{"formula": "C at the Σ9 (114)[1-10] symmetric tilt grain boundary in fcc Ir", "case": "one solute atom per 1.25 nm²", "xc": "RPBE", "remark": "only its sign in r2SCAN was checked against measurements; the parted cell's thin grains changed as it relaxed", "Rice-Wang ΔW_sep per solute, no solute migration to a better surface site after cleavage (< 0 embrittling) [eV]": -0.80}
{"formula": "Mo solute at the (10-11)[1-210] symmetrical tilt grain boundary in hcp Ru", "case": "one solute atom per 0.66 nm²", "xc": "r2SCAN", "remark": "only its sign was checked against measurements", "Rice-Wang change in work of separation per solute atom, solute at its most stable site on either fracture surface (negative if embrittling) [eV]": -0.06, "ΔW_sep per unit area with the solute on its preferred fracture surface, at the most stable site [J/m^2]": -0.01}
{"formula": "S at the Σ13 (431)[-111] symmetric tilt grain boundary in fcc Cu", "case": "one solute atom per 0.98 nm²", "xc": "RPBE", "remark": "only its sign in r2SCAN was checked against measurements", "Rice-Wang ΔW_sep per solute, no solute migration to a better surface site after cleavage (< 0 embrittling) [eV]": -1.26}
{"formula": "P_Ni at the (011) twin boundary of MnP-type NiSi", "case": "one solute atom per 0.66 nm²", "xc": "r2SCAN", "remark": "not checked against measurements", "Rice-Wang change in work of separation per solute atom, solute at its most stable site on either fracture surface (negative if embrittling) [eV]": -1.97, "ΔW_sep per unit area with the solute on its preferred fracture surface, at the most stable site [J/m^2]": -0.48, "E_seg^FS (substitutional in bulk NiSi → lowest-energy site on either fracture surface, negative = bound) [eV]": -2.40}
{"formula": "F segregant at the Ta-terminated Cu(111)/WC-type TaN(0001) coincidence interface", "case": "one solute atom per 0.66 nm², matched at 4:3 surface cells, rotated by 30°, TaN strained by -0.6% and -0.6%", "xc": "RPBE", "remark": "the same calculation in r2SCAN missed its lab check; an idealized interface, with no sites tried inside the TaN; the two sides sheared, so it depends on the coverage; the conductor would break within itself first", "ΔW_sep per solute atom (Rice-Wang), solute on the TaN fracture surface, negative for embrittlement [eV]": -3.34}
{"formula": "Ni_Al at the (101)[010] symmetric tilt grain boundary in θ-CuAl2", "case": "one solute atom per 0.92 nm²", "xc": "PBEsol", "remark": "not checked against measurements; a lower structure of the clean boundary exists", "Rice-Wang ΔW_sep per solute, no solute migration to a better surface site after cleavage (< 0 embrittling) [eV]": 0.83}
{"formula": "bcc Mo Σ3 (112)[1-10] symmetric tilt grain boundary containing W solute", "case": "one solute atom per 0.73 nm²", "xc": "r2SCAN", "remark": "only its sign was checked against measurements", "Rice-Wang change in work of separation per solute atom, solute at its most stable site on either fracture surface (negative if embrittling) [eV]": 0.00, "ΔW_sep per unit area with the solute on its preferred fracture surface, at the most stable site [J/m^2]": 0.00}
{"formula": "O segregant at the Ta-terminated Rh(111)/WC-type TaN(0001) coincidence interface", "case": "one solute atom per 1.00 nm², matched at 16:13 surface cells, rotated by 13.9°, TaN strained by 1.5% and 1.5%", "xc": "RPBE", "remark": "the same calculation in r2SCAN missed its lab check; an idealized interface, with no sites tried inside the TaN; the conductor would break within itself first", "change in ideal work of separation per segregant atom, Rice-Wang thermodynamic model, segregant on the Rh fracture surface (negative if embrittling) [eV]": 0.29}
{"formula": "O at the Ir/TiN coincidence phase boundary with (111) planes facing each other and N-terminated TiN", "case": "one solute atom per 1.02 nm², matched at 16:13 surface cells, rotated by 13.9°, TiN strained by 0.8% and 0.8%", "xc": "PBEsol", "remark": "the same calculation in r2SCAN missed its lab check; an idealized interface, with no sites tried inside the TiN", "change in ideal work of separation per segregant atom, Rice-Wang thermodynamic model, segregant on the Ir fracture surface (negative if embrittling) [eV]": -2.45}
{"formula": "interstitial H at the coincidence interface of C54 TiSi2(001) with Ru(0001)", "case": "one solute atom per 0.79 nm², matched at 1:3 surface cells, rotated by 29.9°, Ru strained by 2% and 1.4%, with a the shortest axis and c the longest", "xc": "r2SCAN", "remark": "this method missed its lab check; an idealized interface, with no sites tried inside the Ru; the conductor would break within itself first", "change in ideal work of separation per segregant atom, Rice-Wang thermodynamic model, segregant on the Ru fracture surface (negative if embrittling) [eV]": -1.08, "segregation-induced change in ideal work of fracture per unit area, solute ending up on the Ru fracture surface [J/m^2]": -0.22}
{"formula": "Mn_Si at the Σ11 (113)[1-10] symmetric tilt grain boundary in CaF2-type CoSi2", "case": "one solute atom per 0.94 nm²", "xc": "r2SCAN", "remark": "not checked against measurements; the host has moments that may be an artifact; the fracture surfaces are metastable", "Rice-Wang ΔW_sep per solute, no solute migration to a better surface site after cleavage (< 0 embrittling) [eV]": 0.23, "solute-induced change in work of separation, without solute migration to a more stable surface site [J/m^2]": 0.04, "surface binding energy of the solute with respect to a substitutional site in bulk CoSi2, solute left in place on cleavage, negative for binding [eV]": -0.46}
{"formula": "NiAl (CsCl prototype), Σ5 (310)[001] symmetric tilt GB, S on Ni site", "case": "one solute atom per 0.78 nm²", "xc": "RPBE", "remark": "not checked against measurements", "Rice-Wang change in work of separation per solute atom, solute at its most stable site on either fracture surface (negative if embrittling) [eV]": -2.54}
{"formula": "interstitial O at the Σ3 (112)[1-10] symmetric tilt grain boundary in CsCl-type RhAl", "case": "one solute atom per 0.87 nm²", "xc": "RPBE", "remark": "not checked against measurements", "Rice-Wang change in work of separation per solute atom, solute at its most stable site on either fracture surface (negative if embrittling) [eV]": -1.63}
{"formula": "Co at the Ru(0001)/Si-terminated 3C-SiC(111) coincidence interface", "case": "one solute atom per 0.76 nm², matched at 4:3 surface cells, rotated by 30°, SiC strained by 1.4% and 1.4%", "xc": "PBEsol", "remark": "the same calculation in r2SCAN missed its lab check; an idealized interface, with no sites tried inside the SiC; includes a transfer of charge that parted faces wouldn't have", "ΔW_sep per solute atom (Rice-Wang), solute on the SiC fracture surface, negative for embrittlement [eV]": 0.31}
{"formula": "B segregated to the coincidence interface between Mo(001) and TiN(001)", "case": "one solute atom per 0.79 nm², matched at 8:9 surface cells, rotated by 45°, TiN strained by -0.7% and -0.7%", "xc": "RPBE", "remark": "the same calculation in r2SCAN missed its lab check; an idealized interface, with no sites tried inside the TiN", "change in ideal work of separation per segregant atom, Rice-Wang thermodynamic model, segregant on the Mo fracture surface (negative if embrittling) [eV]": -0.38}
{"formula": "Si substituting for Al at the coincidence interface of Al3Sc(111) with two sheets of graphene", "case": "one solute atom per 0.87 nm², matched at 3:16 surface cells, rotated by 30°, graphene strained by 1.8% and 1.8%", "xc": "r²SCAN+rVV10", "remark": "the same calculation in r2SCAN missed its lab check; an idealized interface, with no sites tried inside the graphene", "ΔW_sep per solute atom (Rice-Wang), solute on the Al3Sc fracture surface, negative for embrittlement [eV]": 0.02, "ΔW_sep (solute on the Al3Sc fracture surface) [J/m^2]": 0.00}